At the optB88-vdW level, Al2AsP [Pmc2_1] (remark: doubtful: it includes the strain energy of another functional's geometry) shows an energy of mixing ΔE_mix (reference states: AlAs and AlP, both in space group P63mc) of 6.127 meV atom⁻¹.